Calculated properties

| Crystal | System | Theory | Remark | Result |
|---|---|---|---|---|
| α-cristobalite SiO2(101) slab terminated with Cl at an areal density of 4.9 nm⁻² | etch step (*O)2SiCl2 + HCl(g) → (*O)SiCl3 + *OH (HCl breaking the Si-O back bond; once the site has reacted with 1 HCl), 1.63 nm² supercell | r²SCAN+rVV10 | charges from the smooth valence density | sum of the Bader charges of the atoms from the gas phase at the TS -0.02 e; Bader charge summed over all atoms from the incoming gas in the adsorbed-product configuration -0.04 e |
| bare (111)-oriented bixbyite In2O3 surface | etch step *InCl2 + HCl(g) → *InCl2-Cl + H (on 1 O) (HCl splitting its H-Cl bond; once the site has reacted with 2 HCl), 1.78 nm² supercell | r²SCAN+rVV10 | the reference surface relaxed to a lower form; charges from the smooth valence density | sum of the Bader charges of the atoms from the gas phase at the TS -0.03 e |